DFT results

NiCu3 (C2/m)
functional: PBEsol+DMFT
largest lasting moment of a d shell in the paramagnet: 0.178 μB
largest instantaneous moment of a d shell: 0.993 μB
mass enhancement of the quasiparticles: 1.601

BBaBrO3Pb (P3)
functional: PBEsol
remark: without LO-TO splitting
highest zone-center phonon: 1206 cm-1

Cs3In2I5 (C2/m)
functional: PBEsol
calculated band gap: 2.19 eV

titanium tungsten nitride (TiWN2) (Pmm2)
functional: r2SCAN
shear modulus (Hill average): 259.2 GPa
Young's modulus (Hill average): 622.9 GPa
Poisson's ratio (Hill average): 0.202
longitudinal speed of sound in a polycrystal: 7.973 km/s
transverse speed of sound in a polycrystal: 4.874 km/s
elastic Debye temperature: 746.6 K

strontium magnesium zinc nitride (Sr2MgZnN) (P4/mmm)
functional: rev-vdW-DF2
density of states within about 0.2 eV of the Fermi level: 0.677 states/eV per atom

Ga3AlP3N (R3m)
functional: PET-OMat-S (machine-learned potential)
bulk modulus: 87 GPa

Ag2BaS2Se2Sn (C2), -2% biaxial strain parallel to (001)
functional: PET-OMat-S+D3(BJ) (machine-learned potential)
remark: without LO-TO splitting
highest zone-center phonon: 330 cm-1

ordered Ga0.5Al0.5As0.75Sb0.25 (Fmm2)
functional: PET-MAD-S 1.6 (machine-learned potential)
bulk modulus: 63 GPa

strontium magnesium zinc nitride (SrMgZnN2) (I4mm)
functional: HSE12s
calculated band gap: 0.92 eV

ClS2ScSr (C2/m)
functional: r2SCAN
electron effective mass: 0.74 m_e

CN3Ta2Ti2 (P3m1)
functional: LDA
magnetic moment: 0.01 μB/atom

hafnium zirconium nitride (HfZr5N6) (P-6m2)
functional: PBEsol
calculated band gap: 0.00 eV